Simulation summary

K2NaAlAsP (Ima2)
functional: r²SCAN
remark: doubtful: it includes the strain energy of another functional's geometry
enthalpy of mixing ΔH$_{mix}$ from the Ibam end members K$_2$NaAlAs$_2$ and K$_2$NaAlP$_2$: 0.955 meV per atom